crystal  case  theory  remark  reaction threshold energy from thermochemistry at 0 K [eV]
gas-phase dissociative electron attachment e⁻ + Sn(NHMe)(NEtMe) → Sn(NHMe)⁻ + NEtMe  -  CCSD(T)//ωB97X-D3(BJ)  not checked against measurements  2.13
gas-phase reaction e + Fe(CO)4(PF3) → CO⁺ + Fe(CO)3(PF3) + 2e  -  PBE0-D3(BJ)//ωB97X-D3(BJ)  not checked against measurements; the double hybrid and the other functionals disagree; a ground state's spin is unsure  15.59
gas-phase ion-pair formation e⁻ + LaEt2(NH2) → LaEt2⁺ + NH2⁻ + e⁻  -  CCSD(T)//ωB97X-D3(BJ)  not checked against measurements  8.00
the gas-phase dissociative ionization e⁻ + FeCpMe(CO)2 → FeMe(CO)2 + Cp⁺ + 2 e⁻  -  PBE0-D3(BJ)//ωB97X-D3(BJ)  not checked against measurements; the double hybrid and the other functionals disagree; a ground state's spin is unsure  11.58
Cl⁺ fragment ion production via e⁻ + PCl2(NiPr2) → PCl(NiPr2) + Cl⁺ + 2e⁻ in the gas phase  -  ωB97M-V//ωB97X-D3(BJ)  not checked against measurements  16.57
the gas-phase dissociative electron attachment e⁻ + BMe2(NiPr2) → BMe(NiPr2)⁻ + CH3  -  ωB97M-V//ωB97X-D3(BJ)  not checked against measurements  4.39
reaction Ru(CO)4(py)(g) + e⁻ → Ru(CO)4⁻(g) + C5H5N(g)  py: pyridine  B2GP-PLYP-D3(BJ)//ωB97X-D3(BJ)  not checked against measurements  -0.79
gas-phase ion-pair formation e⁻ + LaEt2(OH) → LaEt(OH)⁺ (rearranged) + C2H5⁻ + e⁻  -  r2SCAN-D4//ωB97X-D3(BJ)  not checked against measurements  7.52
gas-phase dissociative ionization e⁻ + AsH(NEt2)2 → As(NEt2)2⁺ + H + 2 e⁻  -  B2GP-PLYP-D3(BJ)//ωB97X-D3(BJ)  not checked against measurements  8.26
gas-phase dissociative ionization e⁻ + Pt(CO)2(CNMe) → Pt(CO)(CNMe)⁺ + CO + 2 e⁻  CNMe: methyl isocyanide  CCSD(T)//ωB97X-D3(BJ)  not checked against measurements  8.71
the gas-phase dissociative ionization e⁻ + B(CH2SiMe3)Cl2 → B(CH2SiMe3)Cl + Cl⁺ + 2 e⁻  -  CCSD(T)//ωB97X-D3(BJ)  not checked against measurements  18.10
the gas-phase dissociative ionization e⁻ + ScEt2(NH2) → ScEt(NH2) + C2H5⁺ + 2 e⁻  -  ωB97M-V//ωB97X-D3(BJ)  not checked against measurements  10.88